DFT results

## silicon dioxide (P1), neutral silicon-site vacancy (site 3 of 3), 48-site supercell, μ_O at the O-rich limit
BEEF-vdW results
remark: doubtful: it includes the strain energy of another functional's geometry
energy of formation: 3.3 eV

## In6AlGaAs2Sb6 (Cm)
PET-MAD-S 1.6 (machine-learned potential) results
vL (polycrystal): 3.752 km/s
polycrystalline transverse sound velocity: 2.031 km/s
Debye temperature (elastic): 212.9 K

## HfCrRuAl(110) surface (F-43m), 19.8-Å-thick slab
mBEEF results
work function φ: 4.5 eV

## Sr2WAgO6 (C2/m), La substituting for Sr, 1 in 6
r²SCAN results
density of electronic states g(E) within roughly 0.4 eV on either side of the Fermi level: 0.202 states/eV per atom